First-principles data

## Sr3GeTe (Pnma)
r2SCAN+rVV10 results
formation energy from the elements: -1.07 eV/atom

## AsBMo$_7$O$_{48}$Si$_{15}$ (P1)
r2SCAN+U results
formation energy from the elements: -2.61 eV/atom

## KSnF3 (P212121)
r2SCAN+rVV10 results
formation energy from the elements: -2.70 eV/atom

## Bi$_4$O$_{15}$TeW$_2$ (C2/c)
r2SCANh results
formation energy from the elements: -1.66 eV/atom